Simulation summary

* Mg₅SSe₄ in Immm, P = 2 GPa: GGA-PBEsol lowest optical phonon at the zone centre (negative if imaginary) 89.89 cm⁻¹, mean lattice thermal conductivity at 300 K 8.241 W/(m K), mean lattice thermal conductivity at 300 K with a single isotope of each element 8.417 W/(m K)
* GaAsO₄ in I-4: PET-OMAD-S (machine-learned potential) shear modulus (Hill average) 16.78 GPa, Young's modulus (Hill average) 40.82 GPa, elastic constant C11 51.27 GPa, elastic constant C12 -2.09 GPa, elastic constant C13 20.12 GPa, elastic constant C33 39.26 GPa
* MgCd₃Te₄ in C2/m: HSE (remark: doubtful: the cells may differ in a second way, such as a distortion that only some of them made, so their differences needn't come from the stated change) calculated band gap 0.35 eV
* SnGe4 in Imma, +2.4% biaxial strain in the (100) plane: r²SCAN density of states within about 0.2 eV of the Fermi level 0.058 states/eV per atom, energy relative to the unstrained cell 11.73 meV/atom, mean in-plane stress, positive in tension 3.000 GPa
* Cs₃TaO₂S₂ in Imm2, P = 2 GPa: DSH calculated band gap 5.78 eV
* CuAl2-type FeGe₂, +0.8% biaxial strain parallel to (110): SevenNet-0 (machine-learned potential) energy relative to the unstrained cell 0.515 meV/atom, mean in-plane stress, positive in tension 0.641 GPa
* CoNi₃Ga₄Ge₄ in I-42m, -1.2% [110] uniaxial strain: r²SCAN (remark: without LO-TO splitting) highest zone-center phonon frequency 270 cm-1
* Hf2VSi2Ge in Cmmm: HSE formation energy -0.36 eV/atom